{"formula": "Y₆ZnGe₂S₁₄", "sg": "#143", "xc": "r2SCAN", "largest shear thickness coupling k2 [%]": 30.5, "largest clamped film e31f [C/m²]": 2.07, "largest harvesting figure [GPa]": 17.4}
{"formula": "Ca2MgP2", "sg": "Cmc21", "xc": "r2SCAN", "largest shear thickness coupling k2 [%]": 3.3, "largest clamped film e31f [C/m²]": 0.51, "largest harvesting figure [GPa]": 2.0}
{"formula": "copper cadmium gallium sulfide (CuCdGaS₃)", "sg": "#8", "xc": "r2SCAN", "largest shear thickness coupling k2 [%]": 1.6, "largest clamped film e31f [C/m²]": 0.28, "largest harvesting figure [GPa]": 0.8}
{"formula": "gallium(III) selenide (Ga₂Se₃)", "sg": "#109", "xc": "r2SCAN+rVV10 and r2SCAN", "largest shear thickness coupling k2 [%]": 0.4, "largest clamped film e31f [C/m²]": 0.10, "largest harvesting figure [GPa]": 0.17}
{"formula": "LiNbWO6", "sg": "P-421m", "xc": "r2SCAN", "largest shear thickness coupling k2 [%]": 3.1, "largest clamped film e31f [C/m²]": 2.29, "largest harvesting figure [GPa]": 3.3}
{"formula": "scandium dihydrogen phosphate (Sc(H₂PO₄)₃)", "sg": "#161", "xc": "r2SCAN", "largest shear thickness coupling k2 [%]": 3.0, "largest clamped film e31f [C/m²]": 0.21, "largest harvesting figure [GPa]": 0.93}
{"formula": "Fe(CO₃)(O₂)", "sg": "#1", "xc": "r2SCAN+U+rVV10 and HSE06", "largest shear thickness coupling k2 [%]": 10.3, "largest clamped film e31f [C/m²]": 0.81, "largest harvesting figure [GPa]": 6.8}
{"formula": "Sr₃LaMnCrO₈", "sg": "#38", "xc": "r2SCAN+U and HSE06", "largest shear thickness coupling k2 [%]": 0.4, "largest clamped film e31f [C/m²]": 0.34, "largest harvesting figure [GPa]": 0.69}
{"formula": "silver magnesium titanium sulfide (Ag₂MgTiS₄)", "sg": "#82", "xc": "r2SCAN", "largest shear thickness coupling k2 [%]": 5.7, "largest clamped film e31f [C/m²]": 0.36, "largest harvesting figure [GPa]": 1.5}
{"formula": "Cu3VTe2Se2", "sg": "Cmm2", "xc": "r2SCAN", "largest shear thickness coupling k2 [%]": 1.6, "largest clamped film e31f [C/m²]": 0.19, "largest harvesting figure [GPa]": 0.43}
{"formula": "tantalum iridium indium antimonide (Ta₂Ir₂InSb)", "sg": "#122", "xc": "r2SCAN", "largest shear thickness coupling k2 [%]": 3.2, "largest clamped film e31f [C/m²]": 0.93, "largest harvesting figure [GPa]": 3.8}
{"formula": "Te₂SO₇", "sg": "#31", "xc": "r2SCAN+rVV10 and r2SCAN", "largest shear thickness coupling k2 [%]": 1.4, "largest clamped film e31f [C/m²]": 0.36, "largest harvesting figure [GPa]": 1.1}
{"formula": "Hf3GeO8", "sg": "P-43m", "xc": "r2SCAN", "largest shear thickness coupling k2 [%]": 4.3, "largest clamped film e31f [C/m²]": 1.11, "largest harvesting figure [GPa]": 6.9}
{"formula": "BaCaMgSbAs", "sg": "#36", "xc": "r2SCAN+rVV10 and r2SCAN", "largest shear thickness coupling k2 [%]": 1.5, "largest clamped film e31f [C/m²]": 0.24, "largest harvesting figure [GPa]": 0.39}
{"formula": "La₂Ag₂O₂SeS", "sg": "#99", "xc": "r2SCAN", "largest shear thickness coupling k2 [%]": 0.5, "largest clamped film e31f [C/m²]": 0.19, "largest harvesting figure [GPa]": 0.17}
{"formula": "Ca₇NbSi₄O₁₇F", "sg": "#7", "xc": "r2SCAN", "largest shear thickness coupling k2 [%]": 7.9, "largest clamped film e31f [C/m²]": 0.67, "largest harvesting figure [GPa]": 3.9}
{"formula": "HgZnSe2", "sg": "Cm", "xc": "r2SCAN+rVV10 and r2SCAN", "largest shear thickness coupling k2 [%]": 2.4, "largest clamped film e31f [C/m²]": 0.36, "largest harvesting figure [GPa]": 1.0}
{"formula": "MgCrTi(PO₄)₃", "sg": "#161", "xc": "r2SCAN+U and HSE06", "largest shear thickness coupling k2 [%]": 0.4, "largest clamped film e31f [C/m²]": 0.12, "largest harvesting figure [GPa]": 0.18}
{"formula": "Mo₂Te₃Se", "sg": "#156", "xc": "r2SCAN+rVV10 and r2SCAN", "largest shear thickness coupling k2 [%]": 0.4, "largest clamped film e31f [C/m²]": 0.05, "largest harvesting figure [GPa]": 0.02}
{"formula": "åkermanite (dicalcium magnesium disilicate)", "xc": "r2SCAN", "largest shear thickness coupling k2 [%]": 0.7, "largest clamped film e31f [C/m²]": 0.20, "largest harvesting figure [GPa]": 0.5}
{"formula": "calcium zinc oxide (CaZn₃O₄)", "sg": "#8", "xc": "r2SCAN", "largest shear thickness coupling k2 [%]": 36.0, "largest clamped film e31f [C/m²]": 1.54, "largest harvesting figure [GPa]": 24.9}
{"formula": "lithium zinc germanide (Li₂ZnGe)", "sg": "#216", "xc": "r2SCAN", "largest shear thickness coupling k2 [%]": 4.1, "largest clamped film e31f [C/m²]": 0.91, "largest harvesting figure [GPa]": 2.9}
{"formula": "Ag3TaSe3S", "sg": "R3m", "xc": "r2SCAN+rVV10 and r2SCAN", "largest shear thickness coupling k2 [%]": 0.9, "largest clamped film e31f [C/m²]": 0.08, "largest harvesting figure [GPa]": 0.15}
{"formula": "sodium strontium gallium phosphide (Na₃Sr₃GaP₄)", "sg": "#186", "xc": "r2SCAN+rVV10 and r2SCAN", "largest shear thickness coupling k2 [%]": 1.2, "largest clamped film e31f [C/m²]": 0.29, "largest harvesting figure [GPa]": 0.6}
{"formula": "silver indium gallium telluride (AgInGa₄Te₈)", "sg": "#5", "xc": "r2SCAN+rVV10 and r2SCAN", "largest shear thickness coupling k2 [%]": 0.2, "largest clamped film e31f [C/m²]": 0.11, "largest harvesting figure [GPa]": 0.11}
{"formula": "Ag2CdSiTe2Se2", "sg": "Fmm2", "xc": "r2SCAN+rVV10 and r2SCAN", "largest shear thickness coupling k2 [%]": 1.5, "largest clamped film e31f [C/m²]": 0.20, "largest harvesting figure [GPa]": 0.38}
{"formula": "Ca2WO5", "sg": "C2", "xc": "r2SCAN", "largest shear thickness coupling k2 [%]": 11.4, "largest clamped film e31f [C/m²]": 0.89, "largest harvesting figure [GPa]": 11.1}
{"formula": "FeSb₃(PO₄)₆", "sg": "#146", "xc": "r2SCAN+U and HSE06", "largest shear thickness coupling k2 [%]": 0.1, "largest clamped film e31f [C/m²]": 0.07, "largest harvesting figure [GPa]": 0.08}
{"formula": "strontium tin oxide (Sr₄Sn₄O₁₁)", "sg": "#1", "xc": "r2SCAN", "largest shear thickness coupling k2 [%]": 16.7, "largest clamped film e31f [C/m²]": 2.14, "largest harvesting figure [GPa]": 18.4}
{"formula": "SrFeRuO6", "sg": "P312", "xc": "r2SCAN+U and HSE06", "largest shear thickness coupling k2 [%]": 0.1, "largest clamped film e31f [C/m²]": 0.23, "largest harvesting figure [GPa]": 0.25}
{"formula": "cubic AgIn₅S₈", "xc": "r2SCAN", "largest shear thickness coupling k2 [%]": 0.5, "largest clamped film e31f [C/m²]": 0.15, "largest harvesting figure [GPa]": 0.19}
{"formula": "lanthanum copper tin sulfide (La₃CuSnS₇)", "sg": "#173", "xc": "r2SCAN", "largest shear thickness coupling k2 [%]": 22.4, "largest clamped film e31f [C/m²]": 1.64, "largest harvesting figure [GPa]": 12.5}